Calculated properties

| compound | space group | method | result |
|---|---|---|---|
| Co2Te3O7(SeO3) | Pnma | r2SCAN+U | calculated band gap 3.07 eV |
| Li2VF5·H2O | P-1 | r2SCAN+U | VB effective density of states at 300 K 1.2e+21 cm⁻³; energy separation to the next valence band of the same spin 0.01 eV |
| C12H9BrN2O | P-1 | r2SCAN+rVV10 | C 2p electron count per atom (filled states) 2.7; centre of gravity of the occupied C 2p states with respect to the top of the valence band -5.17 eV; H 1s electron count per atom (filled states) 0.7; centre of gravity of the occupied H 1s states with respect to the top of the valence band -6.30 eV; O 2p electron count per atom (filled states) 4.7; centre of gravity of the occupied O 2p states with respect to the top of the valence band -3.22 eV |
| Na2PbUCl8 | P2/m | r2SCAN+U | E_hull 39 meV/atom; density ρ 3.59 g/cc |
| Sc2Rh5AgB2 | P4/mbm | r2SCAN | average net Bader charge per Sc atom 1.66 e; average net Bader charge per Rh atom -0.60 e; average net Bader charge per Ag atom -0.18 e; average net Bader charge per B atom -0.07 e |
| Pd4Pt2B | Fddd | r2SCAN | interband part of Im ε(ω) at a photon energy of 0.5 eV 75; interband part of Im ε(ω) at a photon energy of 0.75 eV 54; interband part of Im ε(ω) at a photon energy of 1 eV 41; interband part of Im ε(ω) at a photon energy of 1.25 eV 31; interband part of Im ε(ω) at a photon energy of 1.5 eV 26; interband part of Im ε(ω) at a photon energy of 2 eV 17 |
| W2Fe3Ir4 | C2/m | r2SCAN | magnetization M 0.92 μB per atom |
| CaYbFeN2 | C2/m | HSE06 | calculated band gap 0.48 eV |